Compound	Symmetry	System	Theory	Remark	Result
Li2HgTe2	I4/mmm, no. 139	-	DFT-r2SCAN	-	energy of formation -0.64 eV/atom
Pt3Se4Te2	C2/m, no. 12	-	rVV10	-	energy of formation -0.34 eV/atom
LiAgSe	Cmme, no. 67	lattice parameters set to LiAgS values	DSH	-	computed smallest direct gap 3.677 eV
ordered In0.6Al0.4Sb	I-4m2, no. 119	-	DFT-r2SCAN	-	energy of formation -0.24 eV/atom
ordered Mg0.75Zn0.25O	P-6m2, no. 187	uniaxial strain ε = +3% along [11-20]	PET-OMAD-S (machine-learned potential)	-	volume 11.2 Å³/atom
Co2NiPt3Cu6	C2/m, no. 12	-	DFT-r2SCAN	-	density of states within about 0.4 eV of the Fermi level 0.568 states/eV per atom; spin polarisation near the Fermi level -43.73 %; highest zone-centre vibration of the computed cell 268.1 cm⁻¹; largest spin moment on one atom 2.037 μB; energy of mixing from CoPtCu2 and NiPtCu2 in the R-3m structure 8.052 meV/atom
HgZnSe2	P3m1	-	DFT-HSE06	-	energy of formation -0.56 eV/atom
KLiTe	P-6m2, no. 187	lattice parameters set to KLiSe values	DFT-HSE06	-	computed smallest direct gap 3.330 eV
Cu3N	Pm-3m, no. 221	+2.25% biaxial (001) strain at constant perpendicular cell length	DFT-PBEsol	-	lowest optical phonon at the zone centre (negative if imaginary) 88.56 cm⁻¹
CaCdCu4O6	Pmm2, no. 25	-1.5% biaxial strain parallel to (100)	PBEsol+DMFT	-	largest lasting moment of a d shell in the paramagnet 0.834 μB; largest instantaneous moment of a d shell 0.935 μB
Li2HgSiS2Se2	Fmm2	-	PET-MAD-S 1.6+D3(BJ) (machine-learned potential)	-	volume 21.8 Å³/atom
TaMoCo4	F-43m	-	DFT-PBEsol	-	energy of formation -0.13 eV/atom
ZrNiCuSi2	I-4m2, no. 119	uniaxial strain ε = -1.2% along [100]	DFT (LDA)	-	density of states within about 0.2 eV of the Fermi level 0.283 states/eV per atom; energy relative to the unstrained cell 1.258 meV/atom; uniaxial stress, positive in tension -2.449 GPa
CsSrBiBr6	P312, no. 149	+1.6% biaxial strain parallel to (11-20)	HSE06+BSE	-	binding energy of the lowest direct exciton 1.341 eV; energy of the lowest bright exciton 3.326 eV; refractive index at 589 nm with excitons 2.046
CaScSe2	P4/mmm, no. 123	lattice parameters set to CaYSe2 values	DFT-r2SCAN	-	mean distance to the nearest neighbour 2.911 Å; mean distance from the Sc site to its 6 nearest neighbours 2.913 Å
Ti2AuZn	I4/mmm, no. 139	-	PET-OMat-S (machine-learned potential)	-	shear modulus (Hill average) 33.19 GPa; Young's modulus (Hill average) 90.55 GPa; elastic constant C11 143.4 GPa; elastic constant C12 78.74 GPa; elastic constant C13 98.14 GPa; elastic constant C33 180.7 GPa
Ti3Mn	Immm, no. 71	at a pressure of 1.5 GPa	DFT-r2SCAN	-	longest distance from Ti to its first shell of neighbours 3.037 Å; change in volume -1.018 %
PtRhSi	F-43m	-	HSEsol	-	computed band gap 0.00 eV
Ba3Sc2Cu2O5S2	I4/mmm	-	vdW-DF-C09	-	mean electron mass 0.44 m_e
In2Ga2N3As	Pmm2, no. 25	+1.2% biaxial strain parallel to (010)	DFT-HSE06	-	computed band gap 0.00 eV
K2PdF3Cl	Amm2, no. 38	-	DFT-HSE06	-	mean electron mass 1.59 m_e
Ce2N2S	P-3m1, no. 164	lattice parameters set to Ce2N2Se values	DFT-HSE06	-	mean distance to the nearest neighbour 2.435 Å; mean distance from the S site to its 12 nearest neighbours 3.236 Å
ZrWAlC	P-3m1	-	MACE-MPA-0 (machine-learned potential)	-	volume 15.1 Å³/atom
Li2BaTiO4	I-42m, no. 121	-	DFT-r2SCAN	-	static permittivity 11.1
Cd6S4SeTe	P3m1, no. 156	-	WC	doubtful: it includes the strain energy of another functional's geometry	energy of formation -0.57 eV/atom
MgHf2Sn	P4/mmm, no. 123	-	DFT-r2SCAN	-	density 9.855 g/cm³; mean distance to the nearest neighbour 3.051 Å; lattice constant a 4.314 Å; lattice constant c 4.526 Å; mean distance from the Hf site to its 12 nearest neighbours 3.101 Å
Na2NiO2	R-3m, no. 166	lattice parameters set to Ag2NiO2 values	DFT-HSE06	doubtful: it relaxed to a cell whose proportions differ from the given one's by over 8%	net moment 0.31 μB/atom
RaAs2O6	P-31m	-	DFT-PBEsol	-	elastic Debye temperature 406.1 K
KTaAs2	I-42d, no. 122	-	DD-r²SCANH	-	computed smallest direct gap 1.192 eV
BaSr3Ca2O6	C2/m	-	DFT-HSE06	-	computed band gap 4.07 eV
SiH3I	Cmc21, no. 36	at a pressure of 4 GPa	rVV10	-	lowest optical phonon at the zone centre (negative if imaginary) 15.33 cm⁻¹
ordered Mg0.25Hg0.25Zn0.5Te0.25Se0.75	Cm, no. 8	-	DFT-HSE06	-	longitudinal speed of sound in a polycrystal 3.773 km/s; transverse speed of sound in a polycrystal 1.933 km/s; elastic Debye temperature 215.2 K